Calculated properties

crystal, method, remark, result
single N adatom on 1L-MoS2, transition-state theory on rev-vdW-DF2 with r²SCAN+rVV10's prefactor, "the same calculation in r2SCAN+rVV10 missed its lab check on barriers; the adatom is metastable, as it's lower once it enters or rearranges the surface", Γ_hop per path in the easiest direction at 25 °C 0.00017 s⁻¹; Γ_hop per path in the easiest direction at 100 °C 0.32 s⁻¹; Γ_hop per path in the easiest direction at 250 °C 1800 s⁻¹; Γ_hop per path in the easiest direction at 400 °C 220000 s⁻¹
one rhodium atom adsorbed on a graphene sheet, transition-state theory on r²SCAN+rVV10, "this method missed its lab check on barriers; only a scale, as the barrier is under 3 kT", Γ_hop per path in the easiest direction at 250 °C 9.9e+10 s⁻¹; Γ_hop per path in the easiest direction at 400 °C 1.8e+11 s⁻¹
single Au adatom on Au(111) under 1.5% biaxial tensile strain, transition-state theory on r²SCAN+rVV10, not checked against measurements, Γ_hop per path in the easiest direction at 25 °C 4.3e+09 s⁻¹; Γ_hop per path in the easiest direction at 100 °C 1.4e+10 s⁻¹; Γ_hop per path in the easiest direction at 250 °C 5.5e+10 s⁻¹
single Mo adatom on one layer of pseudomorphic Rh on Cu(111), transition-state theory on RPBE, "not checked against measurements; the added element's arrangement is assumed; the prefactor is assumed, and may be tenfold off", Γ_hop per path in the easiest direction at 25 °C 1.9e+07 s⁻¹; Γ_hop per path in the easiest direction at 100 °C 3.1e+08 s⁻¹; Γ_hop per path in the easiest direction at 250 °C 7.9e+09 s⁻¹; Γ_hop per path in the easiest direction at 400 °C 5.1e+10 s⁻¹
single Co adatom on one layer of pseudomorphic Pd on Mo(110), transition-state theory on RPBE with r²SCAN+rVV10's prefactor, not checked against measurements; the added element's arrangement is assumed, Γ_hop per path in the easiest direction at 25 °C 2e+07 s⁻¹; Γ_hop per path in the easiest direction at 100 °C 2.2e+08 s⁻¹; Γ_hop per path in the easiest direction at 250 °C 3.3e+09 s⁻¹; Γ_hop per path in the easiest direction at 400 °C 1.5e+10 s⁻¹
Cu adatom on single-layer 1T-PtSe2, transition-state theory on HSE06//r²SCAN+rVV10 with r²SCAN+rVV10's prefactor, "the same calculation in r2SCAN+rVV10 missed its lab check on barriers; may depend on the cell and k-mesh; only a scale, as the barrier is under 3 kT", Γ_hop per path in the easiest direction at 400 °C 1.7e+11 s⁻¹
isolated Si adatom on Co(0001), transition-state theory on r²SCAN+rVV10 with RPBE's prefactor, "this method missed its lab check on barriers; only a scale, as the barrier is under 3 kT", Γ_hop per path in the easiest direction at 250 °C 3.4e+11 s⁻¹; Γ_hop per path in the easiest direction at 400 °C 5.5e+11 s⁻¹
a single Ru adatom on W(110) with Pt in a quarter of its top layer, transition-state theory on PBEsol with r²SCAN+rVV10's prefactor, not checked against measurements; the added element's arrangement is assumed, Γ_hop per path in the easiest direction at 25 °C 2e-10 s⁻¹; Γ_hop per path in the easiest direction at 100 °C 5.1e-06 s⁻¹; Γ_hop per path in the easiest direction at 250 °C 0.55 s⁻¹; Γ_hop per path in the easiest direction at 400 °C 330 s⁻¹